DFT results

Task: estimate the r2SCAN ΔSCF result for F on S's site next to O on S's site in 2H-MoS2 (P63/mmc) (2H polytype, at the measured lattice, charge -1, atom: F with 2 Mo at 2.14 Å and 1 O at 2.55 Å, part of the defect) (remark: such values missed their lab check, which had only other elements).
Answer: F 1s core-level binding energy shift relative to substitutional F on the S site in charge state -1 0.38 eV, F 1s BE shift due to initial-state effects, relative to the F-on-S defect at q = -1 0.27 eV and final-state contribution to the F 1s core-level shift relative to F on the S site in charge state -1 0.11 eV

Q: What does PBEsol on HSE06 geometries give for Mn_Ga-In_Ga in hexagonal GaN (charge +2, spin 1, about C1 symmetry, nucleus: Ga with 4 N at 1.92 to 2.05 Å, 3.19 Å from the atom with the most spin) (remark: the isotropic part lacks core polarization)?
A: The isotropic hf interaction constant a of ⁶⁹Ga is 25.6 MHz and the dipolar hyperfine coupling T(⁶⁹Ga) (A∥ = A_iso + 2T) is 2.54 MHz.